First-principles data

ZrAuGa (11-20) in P-6m2, hexagonal, 6.5 Å film | r²SCAN | surface energy 1.8 J/m²
Rh₆Al₆SiGe₂ in R-3, rhombohedral | PBEsol | volume 15 Å³ per atom
BaSr2Fe2O6 in I4/mmm, (101) surface, 3.8 Å film | PBEsol+DMFT (remark: not the ground state) | largest lasting moment of a d shell in the paramagnet 4.691 μB | largest instantaneous moment of a d shell 4.720 μB
MnRh2Al in Fm-3m, Co substituting for Mn, 1 in 8 | r²SCAN | substitution energy 0.7 eV
In₅Ga₂As₇ in P1, triclinic, In_As[0] center (site 4 of 7), 28-atom cell, from the pure elements | TM (remark: doubtful: it includes the strain energy of another functional's geometry) | formation energy 2.2 eV
Mn₃Rh in Pm-3m, cubic | r²SCAN | density of states within about 0.2 eV of the Fermi level 1.353 states/eV per atom | mean Fermi velocity 3.355 10⁵ m/s
SnZrS₃ (0 1 0) in Pnma, orthorhombic, 7.4 Å film | HSE06 | electron affinity 4.2 eV
Sc4Pt2AuAg in R-3m, (11-20) surface, 9.3 Å film | HSE06 | work function 3.6 eV
Mg2SiO4 in P-3m1, Au substituting for Si, 1 in 6 | AM05 | net spin moment of the cell 1 μB | largest spin moment on one atom 0.503 μB
Hf₄NbZn₅ in P4/mmm, tetragonal | r²SCAN | lattice constant a 3.324 Å | lattice constant c 15.68 Å
KCu₃Se₂ in C2/m, monoclinic, V_Se[0] center (6-fold site), 36-atom cell, from the pure elements | LDA (remark: doubtful: it includes the strain energy of another functional's geometry) | formation energy 2.4 eV
Ru₂Co₂CuAl₅ (1 1 0) in P4/mmm, tetragonal, 4.2 Å film | r²SCAN | density of states within about 0.2 eV of the Fermi level 0.536 states/eV per atom | spin polarisation near the Fermi level -16.06 % | largest spin moment on one atom 1.562 μB
Ba₂Mg₆In in C2/m, monoclinic, Sr_Ba center, 1 in 8 | HSE06 | substitution energy 0.1 eV
CdAlAsSe in R3m, rhombohedral, Sn_Al center, 1 in 7 | LAK (remark: doubtful: it includes the strain energy of another functional's geometry) | substitution energy 1.9 eV
Ta₁₀Nb₃ (0 1 0) in P-1, triclinic, 5.4 Å film | PBEsol+DMFT | largest lasting moment of a d shell in the paramagnet 0.153 μB | largest instantaneous moment of a d shell 1.753 μB | mass enhancement of the quasiparticles 1.024
Mg2ScSn3 in Cmmm, (010) surface, 14.3 Å film | LDA | surface energy 0.6 J/m²
RbLiCdS₂ in C2/m, monoclinic, V_Li[0] center, 30-atom cell | HSE06 (remark: doubtful: a missing or small moment may come from starting with too little spin, or none) | theoretical widest gap near the Fermi level 2.858 eV | theoretical gap between filled and empty levels 0.000 eV
Fe6CoSi in P4/mmm | PBEsol (remark: doubtful: the average over energy may be far from the value at the Fermi level itself, and can even change the other way) | density of states within about 0.4 eV of the Fermi level 0.875 states/eV per atom | spin polarisation near the Fermi level -8.38 %
wolframite-type MgMoO4 in P2/c, (110) surface, 7.2 Å film | r²SCAN | ionization energy 7.7 eV
LaRh₂GaGe in I4mm, tetragonal | r2SCAN+SOC | density of states within about 0.4 eV of the Fermi level 0.472 states/eV per atom
CsTlI4 in P21/c, Cl substituting for I (3-fold site), 1 in 16 | DSH (remark: doubtful) | theoretical widest gap near the Fermi level 3.081 eV
Pt₂SSe₂Te in Cm, monoclinic | r2SCAN+D3(BJ) | density of states within about 0.4 eV of the Fermi level 0.200 states/eV per atom
BaV₂P₄O₁₄ in P-1, triclinic, Sn_V center, 1 in 4 | HSE06 | substitution energy 4.5 eV
Rb2PdF2Cl2 in Cmmm, Se substituting for Cl, 1 in 8 | HSE06 | theoretical widest gap near the Fermi level 1.623 eV | theoretical gap between filled and empty levels 1.623 eV | net spin moment of the cell 1 μB | largest spin moment on one atom 0.484 μB